First-principles data

Crystal	Space group	Case	Functional	Remark	Result	measured
ordered Hf0.5Zr0.5TiN	Cmmm, orthorhombic	(100) slab, film thickness 10.4 Å	optB88-vdW	doubtful: it includes the strain energy of another functional's geometry	surface energy γ 2.22 J/m2	-
B2 LiMg	Pm-3m	-	r2SCAN+D3(BJ)	-	electronic density of states near the Fermi level (within about 0.4 eV) 0.383 states/eV per atom	-
In2GaAs3	P3m1, trigonal	(11-20) slab, film thickness 6.3 Å	HSEsol	-	CBM depth below vacuum 4.53 eV	-
VW2NbS8	Pmm2	As substituting for S (next to 2 Nb and 1 W), 12.5% As	optB88-vdW	-	net spin magnetic moment per cell 0.001 Bohr magnetons	-
KCl	Pm-3m, cubic	-	HSE06@PBE	-	computed E_g 6.93 eV	KCl (Fm-3m): band gap 8.4 eV (direct)
SbBr3	C2/m, monoclinic	2D form, 2 ML	optB88-vdW	-	computed minimum vertical band gap 2.365 eV	-
ordered Hf0.125Zr0.125Ti0.75Si	Cmmm, orthorhombic	-	PBEsol	-	ΔE_f -0.59 eV per atom	-
ordered Ge0.5Si0.5O2	P21, monoclinic	(001) slab, film thickness 7.0 Å	SevenNet-l3i5 (machine-learned potential)	-	surface energy γ 1.43 J/m2	-